Computed values

With PBEsol on HSE06 geometries, we obtain for a complex of substitutional Ta on the Hf site and substitutional S on the O site in monoclinic hafnium oxide (charge -1, spin 1, on the O site with 3 Hf at a mean 2.08 Å, about C1 symmetry, nucleus: Hf with 6 O at 2.04 to 2.34 Å and 1 S at 2.37 Å, 4.41 Å from the atom with the most spin) (remark: hardly checked against measurements for such a metal; the isotropic part lacks core polarization) an isotropic component of the ¹⁷⁷Hf hyperfine tensor of 10.2 MHz and a ¹⁷⁷Hf dipolar HFC A_dip (A∥ = A_iso + 2A_dip) of 0.61 MHz.
With PBEsol on HSE06 geometries, we obtain for Pt on Hf's site in HfZrO4 (Pc) (polar orthorhombic phase, Hf and Zr in alternate (001) planes, charge -3, spin 1/2, about C1 symmetry, nucleus: Hf with 7 O at 1.99 to 2.29 Å, 3.21 Å from the atom with the most spin) (remark: hardly checked against measurements for such a metal; this charge is never the stable one; the isotropic part lacks core polarization) an isotropic component of the ¹⁷⁷Hf hyperfine tensor of -4.33 MHz and a ¹⁷⁷Hf dipolar HFC A_dip (A∥ = A_iso + 2A_dip) of -0.22 MHz.